Calculated properties

r2SCAN on HSE06 geometries run on α-Al2O3 (R-3c), Ga on Al's site next to a vacancy of Al, charge -1, spin 1, about C1 symmetry, nucleus: O with 3 Al at 1.87 to 1.99 Å, 7.0 Å from the atom with the most spin finished: ¹⁷O quadrupolar coupling constant C_Q = -11.1 MHz, Voronoi spin population of the atom = 0.702 electrons
RPBE run on a Si dangling bond (backed by three O) near the interface of SiO2 on Si(110), 4.3 Å into the amorphous SiO2 from interface 2, total charge 0, reaction: Si• + HF → Si-F + H (remark: one path at one site in one model; may include a change elsewhere in the stack; not checked against measurements) finished: reaction energy from isolated reactants to isolated products = -0.58 eV
rev-vdW-DF2 on r2SCAN+rVV10 geometries run on InGaZnO₄ in non-crystalline form, reaction Zn-O + HCl → Zn-Cl + H-O of one molecule with one Zn-O bond, at one 2.05 Å bond chosen for a low-lying TS, where the attacked Zn has 4 O neighbors and the leaving O has 2 Ga and 2 Zn, at 99°, 113° and 126° to the bond (remark: the same calculation in r2SCAN+rVV10 missed its lab check on reaction energies; a learned potential made the glass; other bonds change too; the search is unsure in glasses with a metal; the molecule falls apart with no barrier) finished: ΔE_rxn (vs. free molecule + empty glass, negative = favourable) = -0.14 eV
r2SCAN on PBEsol geometries run on zirconium (P6₃/mmc), H interstitial at the 1/3⟨11-20⟩{1-100} edge dislocation, slip vector 1/3⟨11-20⟩, slip plane (11̄00), dislocation line parallel to [0001], linear defect density 1 per 10.2 Å (remark: this method missed its lab check in other metals) finished: dislocation binding energy E_b (E_b > 0 means attraction) = 0.20 eV
transition-state theory on r2SCAN+rVV10 run on fluorinated monoclinic ZrO2(-111), with 18.0 F per nm², ligand transfer F* + SiHCl(CH3)2 → H* + SiFCl(CH3)2, which hands H to a top Zr atom (originally bonded to 5 F and 3 O), 1.33 nm² cell (remark: this method missed its lab check on barriers; the products lie above the transition state; the starting site has a lower form; the surface is metastable, as it has a lower form) finished: log10 r (r in s⁻¹ per free site) from the gas phase at 1 Torr, 150 °C = -6.6, log10 r (r in s⁻¹ per free site) from the gas phase at 1 Torr, 250 °C = -5.5, log10 r (r in s⁻¹ per free site) from the gas phase at 1 Torr, 350 °C = -4.7, log10 of the rate coefficient in s⁻¹ for crossing the activation barrier from the adsorbed state, 150 °C = -1.2, log10 of the rate coefficient in s⁻¹ for crossing the activation barrier from the adsorbed state, 250 °C = 1.2, log10 of the rate coefficient in s⁻¹ for crossing the activation barrier from the adsorbed state, 350 °C = 2.8
HSE06 hybrid DFT run on beta-gallium oxide (C2/m), Al–Mg defect pair (Al_Ga–Mg_Ga), charge 0, spin 1/2, on the Ga site with 6 O at a mean 2.00 Å and the Ga site with 6 O at a mean 2.00 Å, about C1 symmetry, nucleus: Al with 6 O at 1.88 to 2.00 Å, part of the defect, 2.0 Å from the atom with the most spin (remark: the isotropic part lacks core polarization) finished: smallest-magnitude principal component of A(²⁷Al) = -13.8 MHz, principal ²⁷Al hyperfine coupling of second-largest magnitude = -16.9 MHz, largest-magnitude principal component of A(²⁷Al) = -17.0 MHz
HSE06 ΔSCF on r2SCAN+rVV10 geometries run on bare Ge(100) in the p(2×2) buckled-dimer reconstruction, I atom (in I2Si; bonded to Si, and to Ge of the surface; one of 2 alike) of reacted SiI4 (split into I2Si (on Ge) and 2 × I (on Ge)), adsorbate coverage of 0.78 per nm² (remark: not checked against measurements; other products may be lower) finished: I 3d5/2 BE shift (reference: I attached to Si in SiI₄ vapor) = -2.00 eV
ωB97M-V//ωB97X-D3(BJ) run on the gas-phase dissociative ionization e⁻ + YCl2(OSiMe3) → YCl2 + OSiMe3⁺ (rearranged) + 2 e⁻ (remark: not checked against measurements) finished: thermochemical onset at 0 K = 11.79 eV